compound & space group & method & mean interband ε2 from 800 to 2500 nm \\
\hline
SnAu$_8$Cu$_2$ & C2/m & r2SCAN & 47 \\
Al$_3$Ir$_4$Sc & P4/mmm & r2SCAN & 31 \\
AlSc$_3$O & Cmmm & r2SCAN & 26 \\
GaCo$_2$Ti$_3$ & P4/mmm & r2SCAN & 30 \\
Bi$_4$AgPd$_{15}$ & P4/mmm & r2SCAN & 49 \\
ScP & P63/mmc & r2SCAN & 8.3 \\
CaLa4As5 & Immm & r²SCAN+rVV10 & 7.8 \\
In$_6$Ba$_2$Ge$_3$ & P$\bar{6}$2m & r2SCAN & 40 \\
TaPbS$_2$ & P6$_3$/mmc & r2SCAN & 9.4 \\
MoTa$_2$ & I4/mmm & r2SCAN & 30 \\
AlAuMg & P$\bar{6}$2m & r2SCAN & 60 \\
Al$_3$CuRu$_2$ & Cmmm & r2SCAN & 23 \\
InPd$_5$Sc$_2$ & Pbam & r2SCAN & 28 \\
Al$_6$PdY & P4/mmm & r2SCAN & 37 \\
Ga$_2$Au$_3$Cu$_3$ & R32 & r2SCAN & 35 \\
Sr2Au6InGa & C2/m & r2SCAN & 39 \\
Zr4CoAg & P4/mcc & r2SCAN & 58 \\
Ca2Au3ZnGe4 & P-4m2 & r2SCAN & 29 \\
VSc$_2$C$_2$ & C2/c & r2SCAN & 24 \\
Ag$_4$Ba$_3$As$_4$ & Immm & r²SCAN+rVV10 & 6.2 \\
Ti2Ni4Ga3 & C2/m & r2SCAN & 28 \\
LaNiSb & I41md & r2SCAN & 22 \\
In$_2$PtMg$_3$La$_3$ & P$\bar{6}$2m & r2SCAN & 33 \\
Sn$_2$Zn$_2$Ca & C2/m & r2SCAN & 28 \\
AuNb2Te4 & C2/m & r²SCAN+rVV10 & 18 \\
TaRh2Cu & P4/mmm & r2SCAN & 20 \\
SrIr2GeSi & I4mm, tetragonal & r2SCAN & 15 \\
CuZr$_5$Ge$_3$ & P6$_3$/mcm & r2SCAN & 25 \\
CoIrSn4 & P4/mmm & r2SCAN & 27 \\
TiGaSb & P4/nmm & r2SCAN & 29 \\
Cu$_3$PdLa$_2$P$_4$ & P$\bar{4}$m2 & r2SCAN & 20 \\
SnAgLa & Pnma & r2SCAN & 22 \\